| Formula | Symmetry | Case | Theory | Remark | Result |
|---|---|---|---|---|---|
| HfTi₃Pd₂ | P4mm, tetragonal | - | MS-B86bl | - | density of states N(E) averaged over approximately EF ± 0.4 eV 0.714 states/eV per atom |
| Fe₅Co₆Ga | Immm, orthorhombic | - | r2SCAN+rVV10 | - | density of states N(E) averaged over approximately EF ± 0.4 eV 0.271 states/eV per atom; spin polarization around the Fermi energy 4.53 %; largest local spin magnetic moment μ_spin 3.101 μ_B |
| Hg₂SnSiAs₄ | I4̄, tetragonal | (100)-oriented surface, 12.0 Å thick film | HSE06 hybrid DFT | doubtful: it includes the strain energy of another functional's geometry | surface energy σ 0.52 J m-2 |
| Ta₂Ru | P4/mmm, tetragonal | (110)-oriented surface, 9.0 Å thick film | r2SCAN+D3(BJ) | - | electron work function 4.54 eV |
| SrGeP2O8 | C2/m | Si substituting for P, 1 in 8 | DD-RSH-CAM | doubtful | computed largest spacing between adjacent energy levels near the Fermi level 5.744 eV |
| tetragonal Cu₂CdGeSe₄ | - | silver substitutional on copper (AgCu), site fraction 1/8 | DFT (PBEsol) | - | ΔE_sub 0.29 eV |
| Sc₂RuAl₃ | P6₃/mmc, hexagonal | cadmium substitutional on aluminum (CdAl), 16.7% Cd doping | SG4 | doubtful: the average over energy may be far from the value at the Fermi level itself, and can even change the other way | density of states N(E) averaged over approximately EF ± 0.4 eV 0.663 states/eV per atom |
| Mo₂ReSe₆ | Cm, monoclinic | two-dimensional (2D) nanosheet, thickness of 2 layers | DFT-LDA | - | computed electronic band gap 0.00 eV |
| TiS3 | Cmcm | sheet, 2 layers | rVV10 | doubtful: the gap is so narrow that the bands may be inverted | hole conductivity effective mass (directional harmonic mean) 0.510 mₑ |
| Fe₂RhNi₉ | P4/mmm, tetragonal | neutral rhodium-site vacancy (VRh), 48-site supercell | DFT (PBEsol) | - | density of states N(E) averaged over approximately EF ± 0.4 eV 1.057 states/eV per atom; spin polarization around the Fermi energy -50.59 %; total magnetization of the cell 48.47 μ_B; largest local spin magnetic moment μ_spin 2.907 μ_B |
| RbKSr₂I₆ | R3, rhombohedral | selenium substitutional on iodine (SeI) (site 1 of 2), site fraction 1/18 | DD-RSH-CAM | doubtful | computed largest spacing between adjacent energy levels near the Fermi level 3.516 eV |
| Sr₃Ga₂As₄ | C2/c, monoclinic | neutral gallium-site vacancy (VGa), 36-site supercell | HSE06 hybrid DFT | - | computed largest spacing between adjacent energy levels near the Fermi level 0.566 eV; computed energy gap between occupied and unoccupied states 0.407 eV; total magnetization of the cell 1 μ_B; largest local spin magnetic moment μ_spin 0.338 μ_B |
| La3IrNi2Zn3 | - | (10-10) film, about 12 Å thick (on the ordered crystal's own axes), with Ce for the outermost La | r2SCAN meta-GGA | - | density of states N(E) averaged over approximately EF ± 0.2 eV 1.035 states/eV per atom; spin polarization around the Fermi energy 31.15 %; largest local spin magnetic moment μ_spin 0.930 μ_B |
| EuZnSbF | - | (100) thin film, approximately 8 Å thick, with As on the outermost Sb sites | DFT (PBEsol) | - | largest local spin magnetic moment μ_spin 6.716 μ_B |
| Rh₂NiZn₃ | P3̄m1, trigonal | (101̄0)-oriented surface, 7.2 Å thick film | r2SCAN meta-GGA | - | mean NN distance 2.478 Å; extent of the slab's atomic coordinates along the surface normal 5.968 Å; minimum distance between any two atoms 2.367 Å |
| Cd₂SnSiAs₄ | I4̄, tetragonal | lead substitutional on tin (PbSn), site fraction 1/4 | r2SCAN meta-GGA | - | ΔE_sub 0.55 eV |
| CoI₂O₆ | P2₁, monoclinic | - | HSE06 hybrid DFT | - | cell volume per atom 15.2 Å³ per atom |
| InAlSe₂ | Cc, monoclinic | (010)-oriented surface, 13.0 Å thick film | BEEF-vdW | - | E_vac − E_CBM 3.85 eV |
| Hf4ZrS9Te | P3m1 | neutral Hf vacancy (site 1 of 4), 45-atom cell, from the pure elements | HSE06+D3(BJ) | doubtful: it includes the strain energy of another functional's geometry | formation enthalpy 5.23 eV |
| CdHgTe₂ | P3₁21, trigonal | antimony substitutional on mercury (SbHg), site fraction 1/9 | HSE06 hybrid DFT | - | computed largest spacing between adjacent energy levels near the Fermi level 1.193 eV; computed energy gap between occupied and unoccupied states 0.000 eV |
| Zr₂Nb₃MoN₆ | Amm2, orthorhombic | - | r2SCAN+SOC | - | density of states N(E) averaged over approximately EF ± 0.4 eV 0.331 states/eV per atom |
| Rb2ZrBr6 | I4/m | Ba substituting for Rb, 1 in 8 | DFT (PBEsol) | - | computed largest spacing between adjacent energy levels near the Fermi level 2.800 eV; computed energy gap between occupied and unoccupied states 0.000 eV |
| MgZr₃Co₂ | P4/mmm, tetragonal | (110)-oriented surface, 8.6 Å thick film | HSE06 hybrid DFT | - | magnetization M 0.24 Bohr magnetons per atom |
| Al₁₂Si | Im3̄, cubic | (001)-oriented surface, 7.6 Å thick film | DFT (PBEsol) | - | surface energy σ 0.99 J m-2 |
| La6CuAuAl6Si4 | P-62m | - | r2SCAN meta-GGA | - | density of states N(E) averaged over approximately EF ± 0.4 eV 0.441 states/eV per atom; enthalpy of mixing ΔH_mix from the P6̄2m end members La₃CuAl₃Si₂ and La₃AuAl₃Si₂ -1.646 meV/atom |
| Hf₄Ir₃Cu | Pmm2, orthorhombic | zinc substitutional on copper (ZnCu), site fraction 1/4 | DFT (PBEsol) | - | density of states N(E) averaged over approximately EF ± 0.4 eV 0.617 states/eV per atom |
| Ba₂CaPt₇B₂ | C2/m, monoclinic | neutral boron-site vacancy (VB), 36-site supercell | r2SCAN meta-GGA | - | density of states N(E) averaged over approximately EF ± 0.4 eV 0.298 states/eV per atom |
| Zr₈Ni₃Au | C222, orthorhombic | platinum substitutional on nickel (PtNi) (site 1 of 3), site fraction 1/9 | OFR2 | doubtful: it includes the strain energy of another functional's geometry | ΔE_sub -1.48 eV |
| Hf₂Au₈Zn | Immm, orthorhombic | (001)-oriented surface, 12.7 Å thick film | DFT (PBEsol) | - | surface energy σ 1.59 J m-2 |
| Ti2NbRu6Al3 | P-3m1 | (10-10) surface, 7.4 Å film | HSE06 hybrid DFT | - | density of states N(E) averaged over approximately EF ± 0.2 eV 0.389 states/eV per atom |
| Cs4IrSO3 | Cm | - | DFT (PBEsol) | - | density 5.312 g/cm^3; mean NN distance 2.377 Å; lattice parameter along the a axis 12.44 Å; b lattice parameter 5.555 Å; lattice constant c 8.255 Å; β (conventional cell) 118.3 degrees |
| NbPd₈ | I4/mmm, tetragonal | (100)-oriented surface, 8.2 Å thick film | HSE06 hybrid DFT | - | density of states N(E) averaged over approximately EF ± 0.2 eV 0.588 states/eV per atom |